Simulation summary

Pb5S2Br6 (space group C2/m) | r²SCAN+rVV10 | enthalpy of formation -0.93 eV/atom
Dy₆Pr₁₇SbO₃₆ (space group P1) | r2SCAN | enthalpy of formation -3.56 eV/atom
CaB₄ (space group P4/mbm) | r2SCAN | enthalpy of formation -0.47 eV/atom
Pa₂PrO₆ (space group P-3m1) | r2SCAN | enthalpy of formation -3.90 eV/atom
CuNa₂F₄ (space group P2₁/c) | r²SCAN+U+rVV10 | enthalpy of formation -2.54 eV/atom
SnMgPr (space group Pnma) | r2SCAN | enthalpy of formation -0.68 eV/atom
MoBi₆O₁₂ (space group R-3), spin polarization neglected | r2SCAN | enthalpy of formation -1.48 eV/atom
NdFe₃B₄O₁₂ (space group R32) | r²SCAN+U | enthalpy of formation -2.49 eV/atom
ZnLu₂S₄ (space group Pnma) | r2SCAN | enthalpy of formation -1.93 eV/atom
Y3TaN4 (space group Cmmm) | PBEsol | enthalpy of formation -1.71 eV/atom
LiMg2Zn (space group Fm-3m) | r2SCAN | enthalpy of formation -0.14 eV/atom
Ga₃Rh₄La₂ (space group Cmce) | r2SCAN | enthalpy of formation -0.87 eV/atom
TiY₂N₃ (space group Immm) | PBEsol | enthalpy of formation -1.74 eV/atom
Ta18MoGe11 (space group C2) | r2SCAN | enthalpy of formation -0.26 eV/atom
ZnSe (space group P6₃mc) | r²SCAN+rVV10 | enthalpy of formation -0.83 eV/atom; vs experimental value: ZnSe (F-43m): formation enthalpy -159.1 kJ/mol (298 K)
ZnLaCsTe₃ (space group Cmcm) | r2SCAN | enthalpy of formation -1.38 eV/atom
ordered Mg₀.₁₂₅Zn₀.₈₇₅O (space group P3m1) | HSE06 | enthalpy of formation -1.69 eV/atom
KTaCl6 (space group R-3) | r²SCAN+rVV10 | enthalpy of formation -1.86 eV/atom
V₄₇LaN₂₄ (space group Cm) | r2SCAN | enthalpy of formation -1.02 eV/atom
FeGeO₃ clinopyroxene | HSE06 | enthalpy of formation -1.69 eV/atom
RhTiHf₄Sb₂ (space group I4/mcm), spin polarization neglected | r2SCAN | enthalpy of formation -0.64 eV/atom
SnAl₅Ba₅ (space group P-6m2) | r2SCAN | enthalpy of formation -0.44 eV/atom
Zr₂AsTe₂ (space group R-3m) | r²SCAN+rVV10 | enthalpy of formation -1.19 eV/atom
ordered Sc₁.₅Al₀.₅N (space group P6₃/mmc) | PBEsol | enthalpy of formation -1.52 eV/atom